We ran HSE03 on ordered CdS0.8Se0.2 [I4/m, #87] (+2% uniaxial strain along [001], other dimensions held) and found that its calculated lowest direct bandgap is 1.072 eV and its median optical transition energy E_med is 5.064 eV. When PdTe [Fm-3m] (+1.5% biaxial strain in the (001) plane, other dimensions held) is calculated with r²SCAN+rVV10, the electronic DOS in a window of about ±0.2 eV centered on the Fermi energy is 0.589 states/eV per atom, the Fermi velocity averaged over the Fermi surface is 9.823 10⁵ m/s, the strain-induced change in total energy is 7.492 meV per atom and the ⟨σ_∥⟩ (tension positive) is 3.644 GPa. When YRu2Hg3 [P6/mmm, #191] (on the lattice of YRu2Zn3) is calculated with WC, the electronic DOS in a window of about ±0.2 eV centered on the Fermi energy is 1.153 states/eV per atom and the maximum atom-resolved spin moment is 0.000 μ_B. We ran LDA on A-type Y2O3 [P-3m1, #164] and found that its harmonic average of the effective mass of holes over crystal directions is 0.882 m_0. When Ag2TiN2 [P-3m1] is calculated with SevenNet-0 (machine-learned potential), the mean atomic volume is 12.9 A^3/atom. We ran HSE06 on ZnCdMnNbO6 [P1, #1] (spins alternating (010) planes) and found that its magnetization M is 0.00 μB/atom. When C6H7ClO3 [P1, #1] is calculated with r²SCAN+D3(BJ), the mean atomic volume is 9.2 A^3/atom. We ran r2SCAN on PdNi2InSb [P3m1] (+3% biaxial strain in the (0001) plane, other dimensions held) and found that its calculated band gap is 0.00 eV. We ran PET-OMat-S (machine-learned potential) on Cd2ZnS2Te [P3m1] and found that its VRH shear modulus G is 16.95 GPa, its E_VRH is 45.33 GPa, its elastic stiffness coefficient c11 is 67.64 GPa, its elastic stiffness coefficient c12 is 32.16 GPa, its elastic stiffness coefficient c13 is 32.68 GPa and its elastic stiffness coefficient c33 is 90.90 GPa. We ran HSE06 on Pb3HgS4 [P4/mmm] (remark: doubtful: it includes the strain energy of another functional's geometry) and found that its ΔE_f is -0.39 eV atom⁻¹. When Cs2BaF4 [I4/mmm, #139] is calculated with vdW-DF-cx, the calculated band gap is 5.32 eV. When SrIrNi [Imma, #74] (+1.6% uniaxial strain along [100], other dimensions held) is calculated with HSE12s+SOC, the electronic DOS in a window of about ±0.2 eV centered on the Fermi energy is 0.469 states/eV per atom. We ran PET-OMat-S (machine-learned potential) on Co2Pt2Ni3 [R-3m] and found that its ΔE_f is 0.02 eV atom⁻¹. When CrAu2 [I4/mmm] (-1.2% uniaxial strain along [001]) is calculated with PBEsol+DMFT, the largest long-lived d-shell local moment in the paramagnetic state is 4.249 μ_B and the instantaneous d-shell moment (maximum over sites) is 4.347 μ_B. We ran PBEsol+U on KBiHf2O6 [R3, #146] and found that its calculated band gap is 3.44 eV. When As2SO2 [C2] (+1.5% biaxial strain in the (001) plane) is calculated with r²SCAN+D3(BJ), the harmonic average of the effective mass of holes over crystal directions is 0.983 m_0, the strain-induced change in total energy is 1.904 meV per atom and the ⟨σ_∥⟩ (tension positive) is 1.193 GPa. We ran HSE06+D3 on C14H14Cl2N2O4Pt [C2/c, #15] (at 1.5 GPa) (remark: doubtful) and found that its harmonic average of the effective mass of holes over crystal directions is 3.943 m_0. We ran PBEsol on ScHf2Ru9 [R-3m, #166] (on the lattice of ScHf2Fe9) and found that its electronic DOS in a window of about ±0.4 eV centered on the Fermi energy is 0.978 states/eV per atom. We ran r²SCAN+D3(BJ) on TiSe3 [Cmcm, #63] (+1.2% biaxial strain in the (010) plane) and found that its mean atomic volume is 22.2 A^3/atom. When FeGaI6 [Cm, #8] is calculated with r²SCAN+D3(BJ), the magnetization M is 0.62 μB/atom. When Mo15Co [Pm-3m, #221] is calculated with SevenNet-0 (machine-learned potential), the ΔE_f is 0.00 eV atom⁻¹. We ran HSEsol on Sr2CaPBi [P4/mmm, #123] (at 1.5 GPa) and found that its calculated band gap is 0.33 eV. We ran BEEF-vdW on Ni2In-type MnFeGe [P6_3/mmc, #194] (+3% uniaxial strain along [1-100]) and found that its magnetization M is 1.51 μB/atom. When Ni3InSn3 [Cm] (on the lattice of Ni3PdSn3) is calculated with PBEsol, the average nearest-neighbor distance ⟨d_NN⟩ is 2.522 Å and the mean distance d_avg of the 9 nearest atoms from the In site is 2.781 Å. We ran PET-MAD-S 1.6 (machine-learned potential) on SbNO [I212121] (-4.5% uniaxial strain along [001]) and found that its mean atomic volume is 20.2 A^3/atom. We ran PET-OMat-S (machine-learned potential) on LaPt2Ga2 [P4/nmm, #129] and found that its mean atomic volume is 19.9 A^3/atom. We ran HSE06 on BaBF5 [Pmn21] (+1% biaxial strain in the (001) plane) and found that its maximum distance from B to its first-shell neighbors is 1.416 Å. When ordered Ge1.5Si1.5C2 [R3m, #160] (at 1 GPa) is calculated with r²SCAN+rVV10, the mean atomic volume is 12.9 A^3/atom. When ordered CuGa0.5Al0.5O2 [P-3m1, #164] (+1.6% biaxial strain in the (0001) plane) is calculated with LDA, the strain-induced change in total energy is 5.086 meV per atom and the ⟨σ_∥⟩ (tension positive) is 4.871 GPa. We ran HISS on B2 FeAl (+2% uniaxial strain along [110], other dimensions held) (remark: doubtful: the cells may be in different spin or electronic states, so their differences needn't come from the stated change) and found that its magnetization M is 1.23 μB/atom. We ran PET-MAD-S 1.6+D3(BJ) (machine-learned potential) on C12H12S4 [P21/c] (remark: without LO-TO splitting) and found that its highest optical phonon frequency at Γ is 3100 1/cm. We ran PBEsol on Zn2AgS4 [Fd-3m] and found that its electronic DOS in a window of about ±0.4 eV centered on the Fermi energy is 0.818 states/eV per atom.